Computed values

4H-SiC(0001), with one OH on each top Si atom, ordered monolayer of the aminosilane C16H21NSi (O-H* + R-SiMe2(NMe2) → O-SiMe2R* + HNMe2, R = biphenyl-4-yl), 3.05 molecules per nm², 2 per cell / optB88-vdW on rev-vdW-DF2 geometries (remark: not checked against measurements; on the hexagonally stacked one of this polytype's two terraces) / per-molecule reaction energy ΔEr (from the uncoated surface and gaseous reactant, ΔEr < 0 favorable): -0.70 eV
bare rutile SnO2(110), ordered monolayer of the amine C10H6F17N (R-NH2 → RNH2*, R = 1H,1H,2H,2H-perfluorodecyl), 2-molecule cell, 3.11 molecules/nm² / BEEF-vdW on rev-vdW-DF2 geometries (remark: not checked against measurements; sensitive to the slab's thickness) / per-molecule reaction energy ΔEr (from the uncoated surface and gaseous reactant, ΔEr < 0 favorable): -2.18 eV
pristine (110) face of RuAl, ordered monolayer of the sulfonic acid C8H18O3S (R-SO3H → RSO3* + ½ H2, R = octyl), 2-molecule cell, 3.19 molecules/nm² / r2SCAN+rVV10 on rev-vdW-DF2 geometries (remark: not checked against measurements; r2SCAN+rVV10's magnetism here may be an artefact) / per-molecule reaction energy ΔEr (from the uncoated surface and gaseous reactant, ΔEr < 0 favorable): -2.29 eV / work function of the bare surface: 4.81 eV
adsorbate-free Al(111) surface, ordered monolayer of the phosphonic acid C8H19O3P (R-PO(OH)2 → RPO3* + H2, R = octyl), 1-molecule cell, 4.84 molecules/nm² / optB88-vdW on rev-vdW-DF2 geometries (remark: not checked against measurements; a thicker slab binds a little more weakly; the molecules pull a cation off the surface, and may etch it) / per-molecule reaction energy ΔEr (from the uncoated surface and gaseous reactant, ΔEr < 0 favorable): -5.19 eV
bare tetragonal SrTiO3(001), SrO-ended, ordered monolayer of the amine C6H7N (R-NH2 → RNH2*, R = phenyl), 3.3 molecules per nm², 1 per cell / r2SCAN+rVV10 on rev-vdW-DF2 geometries (remark: not checked against measurements) / per-molecule reaction energy ΔEr (from the uncoated surface and gaseous reactant, ΔEr < 0 favorable): -1.18 eV
bare CoSi2(111), ending in a Si-Co-Si trilayer, ordered monolayer of the phosphonic acid C8H19O3P (R-PO(OH)2 → RPO3H* + ½ H2, R = octyl), 2-molecule cell, 4.1 molecules/nm² / rev-vdW-DF2 (remark: not checked against measurements; a packing that reacted further is lower, so the layer may not last; a proton has passed between the heads, so the equation gives their average form; includes a rearrangement of the surface) / per-molecule reaction energy ΔEr (from the uncoated surface and gaseous reactant, ΔEr < 0 favorable): -2.57 eV / reaction energy per unit area relative to the uncoated surface and gas-phase molecules (negative = favorable): -10.5 eV/nm²
bare rutile TiO2(110), ordered monolayer of the carboxylic acid C11H5F17O2 (R-COOH → RCOO* + H*, R = 1H,1H,2H,2H-perfluorodecyl, H* on a surface anion), 2-molecule cell, 2.09 molecules/nm² / rev-vdW-DF2 (remark: not checked against measurements; sensitive to the slab's thickness) / per-molecule reaction energy ΔEr (from the uncoated surface and gaseous reactant, ΔEr < 0 favorable): -2.44 eV / reaction energy per unit area relative to the uncoated surface and gas-phase molecules (negative = favorable): -5.1 eV/nm²
bare hexagonal La2O3(0001), ordered monolayer of the thiol C4H10S (R-SH → RS* + H*, R = butyl, H* on a surface anion), 4.99 molecules per nm², 2 per cell / rev-vdW-DF2 (remark: not checked against measurements; includes a rearrangement of the surface) / per-molecule reaction energy ΔEr (from the uncoated surface and gaseous reactant, ΔEr < 0 favorable): -1.18 eV / reaction energy per unit area relative to the uncoated surface and gas-phase molecules (negative = favorable): -5.9 eV/nm²
bare AlN(10-10), ordered monolayer of the thiol C10H5F17S (R-SH → RS* + H*, R = 1H,1H,2H,2H-perfluorodecyl, H* on a surface anion), 3.24 molecules per nm², 1 per cell / rev-vdW-DF2 (remark: not checked against measurements) / per-molecule reaction energy ΔEr (from the uncoated surface and gaseous reactant, ΔEr < 0 favorable): -3.76 eV / reaction energy per unit area relative to the uncoated surface and gas-phase molecules (negative = favorable): -12.2 eV/nm²
pristine (10-10) face of GaN, ordered monolayer of the amine C10H6F17N (R-NH2 → RNH2*, R = 1H,1H,2H,2H-perfluorodecyl), 1-molecule cell, 3.04 molecules/nm² / r2SCAN+rVV10 on rev-vdW-DF2 geometries (remark: not checked against measurements; protons moved, so the layer isn't quite the equation's product) / per-molecule reaction energy ΔEr (from the uncoated surface and gaseous reactant, ΔEr < 0 favorable): -3.08 eV
adsorbate-free Ir(111) surface, ordered monolayer of the phosphonic acid C11H25O4P (R-PO(OH)2 → RPO3H* + ½ H2, R = 11-hydroxyundecyl), 1-molecule cell, 5.24 molecules/nm² / optB88-vdW on rev-vdW-DF2 geometries (remark: not checked against measurements; a thicker slab probably binds a little more strongly) / per-molecule reaction energy ΔEr (from the uncoated surface and gaseous reactant, ΔEr < 0 favorable): -2.57 eV
bare RuO2(110), ordered monolayer of the carboxylic acid C7H6O2 (R-COOH → RCOO* + H*, R = phenyl, H* on a surface anion), 3.4 molecules per nm², 2 per cell / BEEF-vdW on rev-vdW-DF2 geometries (remark: not checked against measurements; r2SCAN+rVV10's magnetism here may be an artefact; without spin, though the layer may be magnetic) / per-molecule reaction energy ΔEr (from the uncoated surface and gaseous reactant, ΔEr < 0 favorable): -2.12 eV
uncovered β-Ga2O3 (010) surface, ordered monolayer of the thiol C8H18S (R-SH → RS* + H*, R = octyl, H* on a surface anion), 1-molecule cell, 1.46 molecules/nm² / r2SCAN+rVV10 on rev-vdW-DF2 geometries (remark: not checked against measurements; the uncoated surface has a lower, rebuilt form) / per-molecule reaction energy ΔEr (from the uncoated surface and gaseous reactant, ΔEr < 0 favorable): -3.73 eV
bare rutile GeO2(110), ordered monolayer of the alcohol C4H10O (R-OH → RO* + H*, R = butyl, H* on a surface anion), 2-molecule cell, 3.74 molecules/nm² / optB88-vdW on rev-vdW-DF2 geometries (remark: not checked against measurements; sensitive to the slab's thickness; protons moved, so the layer isn't quite the equation's product) / per-molecule reaction energy ΔEr (from the uncoated surface and gaseous reactant, ΔEr < 0 favorable): -1.91 eV
pristine (0001) face of the α polymorph of Al2O3, ordered monolayer of the thiol C7H8S (R-SH → RS* + H*, R = benzyl, H* on a surface anion), 1-molecule cell, 2.56 molecules/nm² / optB88-vdW on rev-vdW-DF2 geometries (remark: not checked against measurements) / per-molecule reaction energy ΔEr (from the uncoated surface and gaseous reactant, ΔEr < 0 favorable): -2.51 eV
bare Pt(111), ordered monolayer of the phosphonic acid C18H39O3P (R-PO(OH)2 → RPO3H* + ½ H2, R = octadecyl), 5 molecules per nm², 1 per cell / optB88-vdW on rev-vdW-DF2 geometries (remark: not checked against measurements; includes a rearrangement of the surface) / per-molecule reaction energy ΔEr (from the uncoated surface and gaseous reactant, ΔEr < 0 favorable): -2.96 eV
adsorbate-free Rh(111) surface, ordered monolayer of the phosphonic acid C11H25O3P (R-PO(OH)2 → RPO3H* + ½ H2, R = undecyl), 1-molecule cell, 3.22 molecules/nm² / optB88-vdW on rev-vdW-DF2 geometries (remark: not checked against measurements) / per-molecule reaction energy ΔEr (from the uncoated surface and gaseous reactant, ΔEr < 0 favorable): -2.75 eV
adsorbate-free Au(111) surface, ordered monolayer of the amine C4H11N (R-NH2 → RNH2*, R = butyl), 1-molecule cell, 4.58 molecules/nm² / r2SCAN+rVV10 on rev-vdW-DF2 geometries (remark: not checked against measurements; without the herringbone reconstruction) / per-molecule reaction energy ΔEr (from the uncoated surface and gaseous reactant, ΔEr < 0 favorable): -0.81 eV / work function of the bare surface: 5.25 eV
adsorbate-free Cu(100) surface, ordered monolayer of the phosphonic acid C6H6F9O3P (R-PO(OH)2 → RPO3H* + ½ H2, R = 1H,1H,2H,2H-perfluorohexyl), 1-molecule cell, 2.63 molecules/nm² / BEEF-vdW on rev-vdW-DF2 geometries (remark: not checked against measurements) / per-molecule reaction energy ΔEr (from the uncoated surface and gaseous reactant, ΔEr < 0 favorable): -1.53 eV / work function of the bare surface: 4.73 eV
adsorbate-free Nb(110) surface, ordered monolayer of the amine C4H11N (R-NH2 → RNH2*, R = butyl), 1-molecule cell, 4.34 molecules/nm² / r2SCAN+rVV10 on rev-vdW-DF2 geometries (remark: not checked against measurements) / per-molecule reaction energy ΔEr (from the uncoated surface and gaseous reactant, ΔEr < 0 favorable): -1.27 eV / work function of the bare surface: 4.68 eV
bare NiAl(110), ordered monolayer of the carboxylic acid C7HF5O2 (R-COOH → RCOO* + ½ H2, R = pentafluorophenyl), 4.33 molecules per nm², 2 per cell / r2SCAN+rVV10 on rev-vdW-DF2 geometries (remark: not checked against measurements) / per-molecule reaction energy ΔEr (from the uncoated surface and gaseous reactant, ΔEr < 0 favorable): -2.06 eV / work function of the bare surface: 4.86 eV
hydroxylated monoclinic ZrO2(-111) with 4.5 bridging OH per nm², ordered monolayer of the aminosilane C16H37NSi (O-H* + R-SiMe2(NMe2) → O-SiMe2R* + HNMe2, R = dodecyl), 1-molecule cell, 2.25 molecules/nm² / r2SCAN+rVV10 on rev-vdW-DF2 geometries (remark: not checked against measurements; includes a rearrangement of the surface) / per-molecule reaction energy ΔEr (from the uncoated surface and gaseous reactant, ΔEr < 0 favorable): -1.81 eV
adsorbate-free Ni(111) surface, ordered monolayer of the sulfonic acid C4H10O3S (R-SO3H → RSO3* + ½ H2, R = butyl), 1-molecule cell, 3.21 molecules/nm² / r2SCAN+rVV10 on rev-vdW-DF2 geometries (remark: not checked against measurements) / per-molecule reaction energy ΔEr (from the uncoated surface and gaseous reactant, ΔEr < 0 favorable): -1.78 eV / work function of the bare surface: 5.01 eV
bare (001)-oriented monoclinic HfO2 surface, ordered monolayer of the phosphonic acid C6H6F9O3P (R-PO(OH)2 → RPO3H* + H*, R = 1H,1H,2H,2H-perfluorohexyl, H* on a surface anion), 2-molecule cell, 2.53 molecules/nm² / optB88-vdW on rev-vdW-DF2 geometries (remark: not checked against measurements; the surface may rebuild to a lower form; protons moved, so the layer isn't quite the equation's product; includes a rearrangement of the surface) / per-molecule reaction energy ΔEr (from the uncoated surface and gaseous reactant, ΔEr < 0 favorable): -4.58 eV
adsorbate-free Ru(0001) surface, ordered monolayer of the carboxylic acid C12H25NO2 (R-COOH → RCOO* + ½ H2, R = 11-aminoundecyl), 1-molecule cell, 5.29 molecules/nm² / rev-vdW-DF2 (remark: not checked against measurements) / per-molecule reaction energy ΔEr (from the uncoated surface and gaseous reactant, ΔEr < 0 favorable): -2.22 eV / reaction energy per unit area relative to the uncoated surface and gas-phase molecules (negative = favorable): -11.7 eV/nm² / work function of the bare surface: 5.35 eV
Si(111), with one OH on each top Si atom, ordered monolayer of the aminosilane C8H21NSi (O-H* + R-SiMe2(NMe2) → O-SiMe2R* + HNMe2, R = butyl), 2.23 molecules per nm², 2 per cell / r2SCAN+rVV10 on rev-vdW-DF2 geometries (remark: not checked against measurements) / per-molecule reaction energy ΔEr (from the uncoated surface and gaseous reactant, ΔEr < 0 favorable): -1.08 eV
adsorbate-free Pd(111) surface, ordered monolayer of the carboxylic acid C5H10O2 (R-COOH → RCOO* + ½ H2, R = butyl), 1-molecule cell, 5.09 molecules/nm² / r2SCAN+rVV10 on rev-vdW-DF2 geometries (remark: not checked against measurements; r2SCAN+rVV10's magnetism here may be an artefact) / per-molecule reaction energy ΔEr (from the uncoated surface and gaseous reactant, ΔEr < 0 favorable): -0.69 eV / work function of the bare surface: 5.34 eV
bare ZnO(10-10) in the wurtzite structure, ordered monolayer of the thiol C11H22S (R-SH → RS* + H*, R = undec-10-enyl, H* on a surface anion), 1-molecule cell, 2.98 molecules/nm² / rev-vdW-DF2 (remark: not checked against measurements) / per-molecule reaction energy ΔEr (from the uncoated surface and gaseous reactant, ΔEr < 0 favorable): -2.69 eV / reaction energy per unit area relative to the uncoated surface and gas-phase molecules (negative = favorable): -8.0 eV/nm²